First-principles data

ZrO<sub>2</sub>:Gd (Pca2₁, 6.25% cation-site substitution, 1.56% of O sites vacant for charge balance), 0 GPa, one Zr<sub>30</sub>Gd<sub>2</sub>O<sub>63</sub> quasirandom supercell, spatially uniform +P to −P switching, cross-plane oxygen motion through Pbcm
functional: PBEsol
remark: not checked against measurements
barrier height for polarization switching: 146.6 meV per formula unit
reaction energy of polarization switching, E<sub>final</sub> − E<sub>initial</sub>, without dopant rearrangement: 14.8 meV per formula unit
P<sub>s</sub> along c (ΔP/2): 67.4 μC/cm2

ZrO<sub>2</sub>:Yb (Pca2₁, 6.25% cation-site substitution, 1.56% of O sites vacant for charge balance), fully relaxed, one Zr<sub>30</sub>Yb<sub>2</sub>O<sub>63</sub> SQS, lowest unconstrained polarization switching pathway found for 32 f.u.
functional: PBEsol
remark: not checked against measurements
barrier height for polarization switching: 26.4 meV per formula unit

polar orthorhombic (Pca21) HfO2 with Fe on 18.8% of the cation sites and compensating vacancies on 4.69% of the O sites, stress-free, one quasi-random Hf26Fe6O61 cell, uniform polarization reversal with the polar and spacer layers swapping roles
functional: r2SCAN+rVV10
remark: not checked against measurements; an electronic state is unsure
barrier height for polarization switching: 27.3 meV per formula unit
reaction energy of polarization switching, E<sub>final</sub> − E<sub>initial</sub>, without dopant rearrangement: 12.8 meV per formula unit
P<sub>s</sub> along c (ΔP/2): 40.5 μC/cm2

AlN (wurtzite), Ca content 25% and Hf content 25% of cation sites, zero pressure, single Al<sub>24</sub>Ca<sub>12</sub>Hf<sub>12</sub>N<sub>48</sub> SQS realization, uniform (no nucleation or domain walls) switching through the layered hexagonal structure
functional: HSE06 on r2SCAN+rVV10 geometries
remark: not checked against measurements
barrier height for polarization switching: 104.9 meV per formula unit